PdCs₂I₆ in Fm3̄m, cubic, +2% uniaxial strain parallel to [110] by HSE -> calculated Eg (direct) 0.511 eV
AlBNAs in P6̄m2, hexagonal by PBE+D3(BJ) -> calculated Eg (direct) 0.832 eV
antimonous chloride in R3̄, rhombohedral, at p = 1 GPa by HSE06@PBE -> calculated Eg (direct) 4.279 eV
tetragonal BaTiO3 in P4mm by GGA-PBE -> calculated Eg (direct) 2.328 eV [experiment: smallest direct gap 3.05 eV (tetragonal, single crystal, 298 K, from k^2 extrapolation, optical absorption edge)]